* amorphous SiO2 with a free OH density of 1.4 nm⁻², etch step (*O)3Si(OH) + HCl(g) → (*O)3SiCl + H2O(g) (HCl replacing OH), at the Si atom initially coordinated to four O atoms at 1.62, 1.64, 1.64 and 1.66 Å, breaking the 1.62 Å bond, 1.45 nm² supercell: RPBE//r2SCAN+rVV10 (remark: r2SCAN+rVV10 missed its lab check on barriers; one patch of a glass that a learned potential made; one site of one small amorphous model; other bonds change too; the surface is metastable, as it has a lower form) forward barrier from the adsorbed state 1.27 eV, TS energy relative to isolated reactants 1.20 eV, ΔE‡_rev (adsorbed products → TS) 1.06 eV